B3LYP-D4/C-PCM gives the third intermediate in the aqueous cleavage of the In-O bond of In(OH)2(H2O)-OSi(OH)3 (a cluster model of a silicate of In) by H2O2 (keeping its O-O bond) (3 further explicit waters, etchant at 1 mol/L, a path on which the metal first binds the new group; at this point: with the bond whole and a new group other than water on the metal) a length of the In–O bond to the leaving group of 2.362 Å.